finite-field PBEsol run on low-cristobalite SiO2(101) (single-silanol coverage: 4.9 nm⁻²), those unreacted O-H bonds that were held in place (4 per cell) around the step Mo(CO)6 → Mo(CO)5* + CO, 1.6 nm² supercell (remark: not checked against measurements; each bond is taken as a local mode) finished: total IR intensity of their stretching modes before the reaction step (electric field normal to the surface) = 24 km/mol